Computed values

Formula & Case & Functional & r(Ba-O), leaving ligand, reactant geometry [Å] & r(Ba-N), leaving ligand, reactant geometry [Å] & Σ(Wiberg-Mayer bond orders) to the leaving ligand & Total Bader charge of the departing ligand in the reactant complex [e] & Bond snapping energy (electronic, unrelaxed fragments) [kJ/mol] \\
\hline
gas-phase reaction Ba(dmae)2 → Ba(dmae) + dmae & dmae: 2-dimethylaminoethoxo & PBE0-D3(BJ) & 2.341 & 2.878 & 0.37 & -0.77 & 446 \\